Simulation summary

At the ωB97M-V/C-PCM//B3LYP-D4 level, the aqueous cleavage of the In-O bond of InF2(H2O)-OIn(OH)2(H2O) (a cluster model of In2O3) by HCl (3 further explicit waters, etchant at 1 mol/L, its parts already together, a path on which the metal first binds the new group) (remark: this method missed its lab check; the metal has fewer neighbors than in many solids, so may react far more easily than its film; the metal may hold too few waters; ωB97M-V's barriers on metals are below measured ones; forms with a further bridge, which can be much lower, were left out) shows a ΔG‡(25 °C, largest rise from reactants or any earlier minimum) of 66.6 kJ/mol and a common logarithm of the transition-state theory (TST) rate per bond per second with 1 molar pre-associated etchant at 25 °C of 1.1.
According to LC-ωPBE-D3(BJ)/SMD//B3LYP-D4, the cleavage of the Si–N bond by aqueous OH⁻ in the Si(NH2)3-NHBH2 cluster model of SiBN (associative attack at 1 molar etchant, with 3 more water molecules included explicitly) (remark: this method missed its lab check; ωB97M-V's Si-N barriers are far below those from measured etch rates) has a ΔG‡(25 °C, largest rise from reactants or any earlier minimum) of 78.2 kJ/mol and a log10 of the pseudo-first-order Eyring rate constant per bond in s⁻¹ at 25 °C and 1 mol/L etchant of -0.9.
At the PBE0-D3(BJ)/SMD//B3LYP-D4 level, F⁻ attack on Si(OH)3-CH2SiH3 (a cluster representing SiC or SiCO) with Si–C cleavage in water (associative attack at 1 molar etchant, with 2 more water molecules included explicitly) (remark: this method missed its lab check) shows a ΔG‡(25 °C, largest rise from reactants or any earlier minimum) of 120.5 kJ/mol and a log10 of the pseudo-first-order Eyring rate constant per bond in s⁻¹ at 25 °C and 1 mol/L etchant of -8.3.
According to r²SCAN-D4/SMD//B3LYP-D4, Si–C bond cleavage in the SiC or SiCO cluster model Si(CH2SiH3)(OH)2-CH2SiH3 by HF in aqueous solution (3 extra explicit H2O, [etchant] = 1 M, direct, adduct-free alternative to the lowest pathway found) (remark: this method missed its lab check; rough, as a constrained structure stands in for a saddle) has a ΔG‡(25 °C, largest rise from reactants or any earlier minimum) of 155.1 kJ/mol.
At the r²SCAN-D4/SMD//B3LYP-D4 level, the aqueous cleavage of the B-O bond of B(OH)2-OSi(OH)3 (a cluster model of borosilicate glass) by H3PO4 (2 further explicit waters, etchant at 1 mol/L, associative path) (remark: this method missed its lab check) shows a ΔG‡(25 °C, largest rise from reactants or any earlier minimum) of 49.2 kJ/mol and a log10 of the pseudo-first-order Eyring rate constant per bond in s⁻¹ at 25 °C and 1 mol/L etchant of 4.2.
At the LC-ωPBE-D3(BJ)/SMD//B3LYP-D4 level, the aqueous oxidation of the Ge-Si bond of GeHF2-SiH3 (a cluster model of SiGe) by H2O2 (3 further explicit waters, etchant at 1 mol/L, multistep oxidation) (remark: this method missed its lab check; ωB97M-V's barriers for Ge and SiGe are far above those from measured etch rates) shows a ΔG‡(25 °C, largest rise from reactants or any earlier minimum) of 126.2 kJ/mol and a log10 of the pseudo-first-order Eyring rate constant per bond in s⁻¹ at 25 °C and 1 mol/L etchant of -9.3.
According to DLPNO-CCSD(T)/CBS//B3LYP-D4 plus ωB97M-V/SMD solvation, the cleavage of the Si–Ge bond by aqueous OH⁻ in the SiH(OH)2-GeH3 cluster model of SiGe (associative attack at 1 molar etchant, with 3 more water molecules included explicitly) (remark: this method missed its lab check; ωB97M-V's barriers for Ge and SiGe are far above those from measured etch rates) has a ΔG‡(25 °C, largest rise from reactants or any earlier minimum) of 49.4 kJ/mol and a log10 of the pseudo-first-order Eyring rate constant per bond in s⁻¹ at 25 °C and 1 mol/L etchant of 4.1.
According to ωB97M-V/C-PCM//B3LYP-D4, the cleavage of the Si–N bond by HF in water for the Si(CH3)(NH2)2-NHSiH3 cluster model of SiCN (explicit solvation by 3 further H2O, 1 mol dm⁻³ etchant, associative mechanism as an alternative to the lowest route found) (remark: this method missed its lab check; ωB97M-V's Si-N barriers are far below those from measured etch rates) has a ΔG‡(25 °C, largest rise from reactants or any earlier minimum) of 71.6 kJ/mol.
At the PBE0-D3(BJ)/SMD//B3LYP-D4 level, the breaking in water of the silicon–oxygen bond of Si(OSiH3)(OH)2-OSiH3, a cluster mimicking SiO2, by NH2OH binding through its own oxygen (associative attack at 1 molar etchant, with 3 more water molecules included explicitly) (remark: this method missed its lab check) shows a ΔG‡(25 °C, largest rise from reactants or any earlier minimum) of 88.1 kJ/mol and a log10 of the pseudo-first-order Eyring rate constant per bond in s⁻¹ at 25 °C and 1 mol/L etchant of -2.6.
At the PBE0-D3(BJ)/SMD//B3LYP-D4 level, the aqueous cleavage of the Si-N bond of SiF2-NH in the ring SiF2NH(SiH2NH)2 (a cluster model of silicon nitride) by HF with H3O⁺ (3 further explicit waters, etchant at 1 mol/L, its parts already together, associative path) (remark: this method missed its lab check; rough, as its top isn't a saddle; ωB97M-V's Si-N barriers are far below those from measured etch rates) shows a ΔG‡(25 °C, largest rise from reactants or any earlier minimum) of 33.0 kJ/mol and a common logarithm of the transition-state theory (TST) rate per bond per second with 1 molar pre-associated etchant at 25 °C of 7.0.
At the ωB97M-V/C-PCM//B3LYP-D4 level, the cleavage of the Si–Ge bond by aqueous HF2⁻ in the SiH2(OH)-Ge(SiH3)3 cluster model of SiGe (associative attack at 1 molar etchant, with 3 more water molecules included explicitly) (remark: this method missed its lab check; rough, as its top isn't a saddle; ωB97M-V's barriers for Ge and SiGe are far above those from measured etch rates) shows a ΔG‡(25 °C, largest rise from reactants or any earlier minimum) of 72.4 kJ/mol and a log10 of the pseudo-first-order Eyring rate constant per bond in s⁻¹ at 25 °C and 1 mol/L etchant of 0.1.
According to ωB97M-V/C-PCM//B3LYP-D4, wet-chemical oxidation of the Ge–Ge bond in the germanium model GeH2(GeH3)-GeH3 with aqueous HOCl as the oxidant (extra explicit H2O: 3, etchant: 1 mol/L, mechanism: one-step oxidation) (remark: this method missed its lab check; B3LYP-D4 and ωB97M-V disagree, so the saddle may be misplaced; ωB97M-V's barriers for Ge and SiGe are far above those from measured etch rates) has a ΔG‡(25 °C, largest rise from reactants or any earlier minimum) of 155.2 kJ/mol and a log10 of the pseudo-first-order Eyring rate constant per bond in s⁻¹ at 25 °C and 1 mol/L etchant of -14.4.
At the PBE0-D3(BJ)/SMD//B3LYP-D4 level, the splitting of the Ge-Ge bond by HF under aqueous conditions in the GeH(GeH3)2-GeH3 cluster representing germanium (1 M etchant, +3 explicit H2O, direct reaction, no adduct formed) (remark: this method missed its lab check; ωB97M-V's barriers for Ge and SiGe are far above those from measured etch rates) shows a ΔG‡(25 °C, largest rise from reactants or any earlier minimum) of 169.9 kJ/mol and a log10 of the pseudo-first-order Eyring rate constant per bond in s⁻¹ at 25 °C and 1 mol/L etchant of -17.0.
According to PBE0-D3(BJ)/SMD//B3LYP-D4, the splitting of the silicon model compound Si(OH)3-SiH3 at the Si-Si bond by NH3 in water (explicit solvation by 3 further H2O, 1 mol dm⁻³ etchant, associative mechanism as an alternative to the lowest route found) (remark: this method missed its lab check) has a ΔG‡(25 °C, largest rise from reactants or any earlier minimum) of 97.4 kJ/mol.
At the ωB97M-V/C-PCM//B3LYP-D4 level, the aqueous cleavage of the Ti-N bond of Ti(OH)3-NH2 (a cluster model of the oxidised surface of a nitride of Ti) by H3PO4 (3 further explicit waters, etchant at 1 mol/L, a path on which the metal first binds the new group) (remark: this method missed its lab check; the metal has fewer neighbors than in many solids, so may react far more easily than its film; the metal may hold too few waters; ωB97M-V's barriers on metals are below measured ones) shows a ΔG‡(25 °C, largest rise from reactants or any earlier minimum) of 39.9 kJ/mol and a log10 of the pseudo-first-order Eyring rate constant per bond in s⁻¹ at 25 °C and 1 mol/L etchant of 5.8.
According to ωB97M-V/C-PCM//B3LYP-D4, Ge-Ge cleavage by OH⁻(aq) in SiGe modeled as the GeH(GeH3)(SiH3)-GeH3 cluster (1 M etchant, +3 explicit H2O, direct reaction, no adduct formed) (remark: this method missed its lab check; ωB97M-V's barriers for Ge and SiGe are far above those from measured etch rates) has a ΔG‡(25 °C, largest rise from reactants or any earlier minimum) of 107.1 kJ/mol and a log10 of the pseudo-first-order Eyring rate constant per bond in s⁻¹ at 25 °C and 1 mol/L etchant of -6.0.
According to r²SCAN-D4/SMD//B3LYP-D4, the aqueous reaction of the HF2⁻ ion with SiF3-OB(OH)2 (a model cluster for borosilicate glass) that breaks the Si–O bond (associative attack at 1 molar etchant, with 3 more water molecules included explicitly) (remark: this method missed its lab check) has a ΔG‡(25 °C, largest rise from reactants or any earlier minimum) of 22.3 kJ/mol and a log10 of the pseudo-first-order Eyring rate constant per bond in s⁻¹ at 25 °C and 1 mol/L etchant of 8.9.
According to LC-ωPBE-D3(BJ)/SMD//B3LYP-D4, the aqueous cleavage of the Hf-N bond of Hf(NH2)3-NHHf(NH2)3 (a cluster model of a nitrogen-rich nitride of Hf) by H3PO4 (3 additional explicit H₂O, etchant at 1 mol L⁻¹, path starting with binding of the new group at the metal center) (remark: this method missed its lab check; another path, with a much lower barrier, may be taken instead; the metal has fewer neighbors than in many solids, so may react far more easily than its film; the metal may hold too few waters; ωB97M-V's barriers on metals are below measured ones; forms with a further bridge, which can be much lower, were left out) has a ΔG‡(25 °C, largest rise from reactants or any earlier minimum) of 81.9 kJ/mol and a log10 of the pseudo-first-order Eyring rate constant per bond in s⁻¹ at 25 °C and 1 mol/L etchant of -1.5.
At the PBE0-D3(BJ)/SMD//B3LYP-D4 level, the aqueous oxidation of the Si-H bond of Si(SiH3)2(OH)-H (a cluster model of silicon) by H2O2 (3 further explicit waters, etchant at 1 mol/L, an alternative to the lowest path found, one-step oxidation) (remark: this method missed its lab check) shows a ΔG‡(25 °C, largest rise from reactants or any earlier minimum) of 127.5 kJ/mol.
At the DLPNO-CCSD(T)/CBS//B3LYP-D4 plus ωB97M-V/SMD solvation level, Si-N hydrolysis in Si(NH2)3-NH2 (SiN cluster model, aqueous, F⁻-assisted) (associative attack at 1 molar etchant, with 3 more water molecules included explicitly) (remark: this method missed its lab check; ωB97M-V's Si-N barriers are far below those from measured etch rates) shows a ΔG‡(25 °C, largest rise from reactants or any earlier minimum) of 102.2 kJ/mol and a log10 of the pseudo-first-order Eyring rate constant per bond in s⁻¹ at 25 °C and 1 mol/L etchant of -5.1.
At the r²SCAN-D4/SMD//B3LYP-D4 level, aqueous Si-O scission with HF as the etching species (Si(OH)3-OGe(OH)3 cluster for SiGe oxide) (associative attack at 1 molar etchant, with 3 more water molecules included explicitly) (remark: this method missed its lab check) shows a ΔG‡(25 °C, largest rise from reactants or any earlier minimum) of 41.4 kJ/mol and a log10 of the pseudo-first-order Eyring rate constant per bond in s⁻¹ at 25 °C and 1 mol/L etchant of 5.5.
At the ωB97M-V/C-PCM//B3LYP-D4 level, the H3PO4-induced splitting of the Si–N bond in a water-solvated silicon nitride cluster (Si(OH)3-NH2) (associative attack at 1 molar etchant, with 4 more water molecules included explicitly) (remark: this method missed its lab check; ωB97M-V's Si-N barriers are far below those from measured etch rates) shows a ΔG‡(25 °C, largest rise from reactants or any earlier minimum) of 12.5 kJ/mol and a log10 of the pseudo-first-order Eyring rate constant per bond in s⁻¹ at 25 °C and 1 mol/L etchant of 10.6.
According to LC-ωPBE-D3(BJ)/SMD//B3LYP-D4, Si–C bond cleavage in the SiC or SiCO cluster model Si(CH2SiH3)F2-CH2SiH3 by HF2⁻ in aqueous solution (associative attack at 1 molar etchant, with 3 more water molecules included explicitly) (remark: this method missed its lab check) has a ΔG‡(25 °C, largest rise from reactants or any earlier minimum) of 145.9 kJ/mol and a log10 of the pseudo-first-order Eyring rate constant per bond in s⁻¹ at 25 °C and 1 mol/L etchant of -12.8.
At the PBE0-D3(BJ)/SMD//B3LYP-D4 level, the Ge-Ge bond-breaking attack of HF2⁻(aq) on the Ge(GeH3)2(OH)-GeH3 cluster model of germanium (1 M etchant, +3 explicit H2O, direct reaction, no adduct formed) (remark: this method missed its lab check; ωB97M-V's barriers for Ge and SiGe are far above those from measured etch rates) shows a ΔG‡(25 °C, largest rise from reactants or any earlier minimum) of 133.2 kJ/mol and a log10 of the pseudo-first-order Eyring rate constant per bond in s⁻¹ at 25 °C and 1 mol/L etchant of -10.5.
According to ωB97M-V/SMD//B3LYP-D4, the attack of aqueous HF on GeH(SiH3)F–H (molecular model of SiGe) with Ge–H bond rupture (3 extra explicit H2O, [etchant] = 1 M, direct, adduct-free alternative to the lowest pathway found) (remark: this method missed its lab check; ωB97M-V's barriers for Ge and SiGe are far above those from measured etch rates) has a ΔG‡(25 °C, largest rise from reactants or any earlier minimum) of 126.3 kJ/mol.
According to DLPNO-CCSD(T)/CBS//B3LYP-D4 plus ωB97M-V/SMD solvation, the aqueous cleavage of the Si-H bond of Si(SiH3)(CH3)(OH)-H (a cluster model of silicon with carbon) by OH⁻ (explicit solvation by 3 further H2O, 1 mol dm⁻³ etchant, associative mechanism as an alternative to the lowest route found) (remark: this method missed its lab check) has a ΔG‡(25 °C, largest rise from reactants or any earlier minimum) of 65.4 kJ/mol.
At the PBE0-D3(BJ)/SMD//B3LYP-D4 level, the aqueous cleavage of the Ga-O bond of Ga(OH)2(H2O)-OIn(OH)2(H2O) (a cluster model of an oxide of In, Ga, Zn or Sn, such as IGZO or ITO) by HF2⁻ (3 additional explicit H₂O, etchant at 1 mol L⁻¹, path starting with binding of the new group at the metal center) (remark: this method missed its lab check; rough, as its top isn't a saddle; the metal has fewer neighbors than in many solids, so may react far more easily than its film; the metal may hold too few waters; ωB97M-V's barriers on metals are below measured ones; forms with a further bridge, which can be much lower, were left out) shows a ΔG‡(25 °C, largest rise from reactants or any earlier minimum) of 17.0 kJ/mol and a log10 of the pseudo-first-order Eyring rate constant per bond in s⁻¹ at 25 °C and 1 mol/L etchant of 9.8.
According to ωB97M-V/C-PCM//B3LYP-D4, the aqueous oxidation of the Ge-H bond of GeH(GeH3)2-H (a cluster model of germanium) by H2O2 with NH3 (one-step oxidation mechanism, with 3 additional explicit waters, etchant as a preformed complex at 1 M) (remark: this method missed its lab check; B3LYP-D4 and ωB97M-V disagree, so the saddle may be misplaced; probably too high, as this functional overestimates saddles with a long O-O bond; ωB97M-V's barriers for Ge and SiGe are far above those from measured etch rates) has a ΔG‡(25 °C, largest rise from reactants or any earlier minimum) of 177.1 kJ/mol and a common logarithm of the transition-state theory (TST) rate per bond per second with 1 molar pre-associated etchant at 25 °C of -18.2.
At the ωB97M-V/SMD//B3LYP-D4 level, the cleavage of the Si–O bond by H3PO4 in water for the SiF3-OSi(OH)F2 cluster model of SiO2 (associative attack at 1 molar etchant, with 3 more water molecules included explicitly) (remark: this method missed its lab check) shows a ΔG‡(25 °C, largest rise from reactants or any earlier minimum) of 47.6 kJ/mol, a log10 of the pseudo-first-order Eyring rate constant per bond in s⁻¹ at 25 °C and 1 mol/L etchant of 4.5 and an Eyring log(k2/M⁻¹ s⁻¹) per bond at 25 °C and infinite dilution of 6.5.
According to ωB97M-V/C-PCM//B3LYP-D4, the splitting of the Ge-Ge bond by H3PO4 under aqueous conditions in the GeH2(GeH3)-GeH3 cluster representing germanium (3 extra explicit H2O, [etchant] = 1 M, direct, adduct-free alternative to the lowest pathway found) (remark: this method missed its lab check; ωB97M-V's barriers for Ge and SiGe are far above those from measured etch rates) has a ΔG‡(25 °C, largest rise from reactants or any earlier minimum) of 181.5 kJ/mol.
At the ωB97M-V/C-PCM//B3LYP-D4 level, the aqueous cleavage of the Si-N bond of Si(OH)3-N(SiH3)2 (a cluster model of silicon nitride) by NH2OH (by its O) (associative attack at 1 molar etchant, with 3 more water molecules included explicitly) (remark: this method missed its lab check; ωB97M-V's Si-N barriers are far below those from measured etch rates) shows a ΔG‡(25 °C, largest rise from reactants or any earlier minimum) of 85.3 kJ/mol and a log10 of the pseudo-first-order Eyring rate constant per bond in s⁻¹ at 25 °C and 1 mol/L etchant of -2.2.
At the r²SCAN-D4/SMD//B3LYP-D4 level, the cleavage of the Si–N bond by aqueous HF2⁻ in the Si(CH3)(OH)2-NHSiH3 cluster model of SiCN (associative attack at 1 molar etchant, with 3 more water molecules included explicitly) (remark: this method missed its lab check; ωB97M-V's Si-N barriers are far below those from measured etch rates) shows a ΔG‡(25 °C, largest rise from reactants or any earlier minimum) of 56.8 kJ/mol and a log10 of the pseudo-first-order Eyring rate constant per bond in s⁻¹ at 25 °C and 1 mol/L etchant of 2.8.